Calculated properties

## Y(OH)Se·H2O (Pmm2, orthorhombic)
r2SCAN+rVV10 results
volume: 12 Å³ per atom